First-principles data

Q: What does r2SCAN-L give for SnPt3Te8 (space group C2/m) (remark: doubtful: it includes the strain energy of another functional's geometry)?
A: The energy relative to the P-3m1 ordering is 8.097 meV/atom.

Task: estimate the M06-SX result for LiScTe2 (space group Pnnm) (remark: doubtful: it includes the strain energy of another functional's geometry).
Answer: energy relative to the P-3m1 ordering 50.03 meV/atom

Q: What does GAM give for Cu2FeAlO4 (space group P-31m) (remark: doubtful: it includes the strain energy of another functional's geometry)?
A: The energy relative to the P-3m1 ordering is -89.89 meV/atom.